Formula & Space group & Case & Theory & Remark & Result \\
\hline
monoclinic hafnium oxide & P2₁/c, No. 14 & interstitial Ti atom (Tiᵢ), total spin moment of 1 μB in the -1 charge state and 0 μB in the -2 charge state & HSE06 hybrid DFT & the host also self-traps holes; such values missed their lab check & emission linewidth at 0 K for hole capture by the -2 charge state 0.41 eV \\
beta-silicon nitride & - & Cr atom occupying a Si lattice site (CrSi), total spin moment of 1 μB in the +1 charge state and 2 μB in the 0 charge state & DD-r2SCAN & such values missed their lab check & emission FWHM at 0 K for electron capture in charge state +1 0.63 eV \\
wurtzite gallium nitride & P6₃mc, No. 186 & Re atom occupying a Ga lattice site (ReGa), total spin moment of 1 μB in the +1 charge state and 0 μB in the 0 charge state & HSE06 hybrid DFT & such values missed their lab check & emission linewidth at 0 K for hole capture by the 0 charge state 0.37 eV \\
diamond cubic Si & Fd-3m & Al on Si's site next to Au on Si's site, net spin 1 μB at charge +1 and 2 μB at charge 0 & DD-r2SCAN & the spin is unsure; such values missed their lab check & emission FWHM at 0 K for electron capture in charge state +1 0.08 eV; emission linewidth at 0 K for hole capture by the 0 charge state 0.05 eV \\
quartz (silica) & P3₂21, No. 154 & Cd atom occupying a Si lattice site (CdSi), total spin moment of 1 μB in the -1 charge state and 0 μB in the -2 charge state & DD-r2SCAN & such values missed their lab check & emission FWHM at 0 K for electron capture in charge state -1 0.60 eV \\
4H-silicon carbide & P6₃mc, No. 186 & vacancy on the C sublattice (VC), at the k site of C, total magnetic moment 0 μ_B for q = +2 and 1 μ_B for q = +1 & DD-r2SCAN & such values missed their lab check & emission linewidth at 0 K for hole capture by the +1 charge state 0.43 eV \\
sapphire (alumina) & - & P atom occupying an O lattice site (PO), total spin moment of 0 μB in the +1 charge state and 1 μB in the 0 charge state & HSE06 hybrid DFT & a lower electronic state was found; such values missed their lab check & emission FWHM at 0 K for electron capture in charge state +1 0.81 eV; emission linewidth at 0 K for hole capture by the 0 charge state 0.55 eV \\
monoclinic zirconia & - & Co atom occupying a Zr lattice site (CoZr), total spin moment of 4 μB in the +1 charge state and 5 μB in the 0 charge state & HISS & the same atoms are lower as another defect; the spin is unsure; such values missed their lab check & emission FWHM at 0 K for electron capture in charge state +1 0.64 eV \\